Calculated properties

Cu2HgSiSe4 (I-42m), biaxial ε_∥ = -1.5%, (001) plane by HISS+SOC => volume 22 Å³ per atom
Ta2P3 (P-6m2) by HSE12s => volume 17 Å³ per atom